First-principles data

We ran DFT-PBE on Tl2CuInCl6 (space group P-3m1) and found that its volume is 28 Å3/atom.
When IIn (space group Cmcm) (under 6 GPa) is calculated with DFT-r2SCAN, the longest I–neighbour distance in the first coordination sphere is 3.265 Å and the volume change is -18.91 %.
When Be2Ti (space group Fd-3m) (at 9 GPa) is calculated with PW91, the N(E) within ~0.2 eV of E_F is 0.452 states/eV per atom, the spin polarisation near the Fermi level is 13.37 % and the largest local spin magnetic moment μ_spin is 0.829 Bohr magnetons.
When WMoN2Br2 (space group P-6m2) (at 15 GPa) is calculated with PBE+D3(BJ), the N(E) within ~0.2 eV of E_F is 0.571 states/eV per atom.
We ran DFT-r2SCAN on AgCu2In (space group F-43m) and found that its formation energy is 0.1 eV/atom.
We ran SevenNet-l3i5 (machine-learned potential) on BaCaO6Zr2 (space group P4/mmm) and found that its bulk modulus B is 152 GPa.
When H2O3Si2 (space group R-3) is calculated with PBE0@PBE, the calculated band-gap energy is 8.9 eV.
When YAlN2 (space group P4/mmm) (on the lattice of YScN2) is calculated with DFT-r2SCAN (remark: without LO-TO splitting), the highest Γ-point phonon frequency is 546 cm⁻¹.
We ran DFT-PBE on Co2PdSi6 (space group I4/mmm) and found that its softest optical mode frequency at q = 0 (negative if unstable) is 117.5 cm⁻¹.
When AsBrCu2 (space group P3m1) is calculated with DFT-PBEsol (remark: without LO-TO splitting), the highest Γ-point phonon frequency is 287 cm⁻¹.
When ZrN (space group Fm-3m) (on the lattice of NbN) is calculated with DFT-PBEsol (remark: doubtful), the mean Fermi speed is 11.18 10⁵ m/s.
We ran DFT-PBEsol on Ge4Ni2PdPt (space group Pm) (uniaxial strain ε = -2.4% along [010]) and found that its N(E) within ~0.2 eV of E_F is 0.326 states/eV per atom and its uniaxial stress (tension positive) is -2.157 GPa.